Simulation summary

Compound & System & Theory & Remark & Result \\
\hline
gallium on the silicon site near the interface of a-SiO$_{2}$ on a-InGaZnO$_{4}$ & 0.1 Å into the amorphous SiO2 from interface 1, at a site bonded to 4 O & HISS & one site in one model; involves a charge at which the stack's own anions bond to each other; not converged with the cell's size; the same calculation in HSE06 missed its lab check & transition level above valence band of amorphous InGaZnO4 (+1/0) 0.42 eV \\
F interstitial near the amorphous Al$_{2}$O$_{3}$/amorphous InGaZnO$_{4}$ interface & 0.2 Å into the amorphous Al2O3 from interface 1, bonded to 2 Al at charge +1, bonded to 3 Al at charge -1 & HSE06 & one site in one model; a metastable level; includes a wider rearrangement of the stack; involves a charge at which the stack's own anions bond to each other; the defect moves or rebonds away from this site; this method missed its lab check & transition level above valence band of amorphous InGaZnO4 (+1/0) 1.55 eV; transition level below conduction band of amorphous InGaZnO4 (+1/0) 1.07 eV; transition level above valence band of amorphous Al2O3 (+1/0) 1.17 eV; transition level below conduction band of amorphous Al2O3 (+1/0) 4.27 eV \\